First-principles data

Q: What does PBEsol give for PtNi3Mn (I4mm) (remark: not the ground state)?
A: The density of states within about 0.2 eV of the Fermi level is 1.463 states/eV per atom, the spin polarisation near the Fermi level is 4.58 % and the largest spin moment on one atom is 2.913 μB.

Q: What does AM05 give for yttrium hexaboride (Pm-3m)?
A: The density of states within about 0.2 eV of the Fermi level is 0.121 states/eV per atom.

Q: What does HSE06 give for Al4CuPt2 (I4/mmm)?
A: The energy of formation is -0.48 eV/atom.

Q: What does LDA give for Al2MgGeO6 (P-3m1) (-2.4% biaxial strain in the (0001) plane, other dimensions held)?
A: The energy relative to the unstrained cell is 17.75 meV/atom and the mean in-plane stress, positive in tension is -12.11 GPa.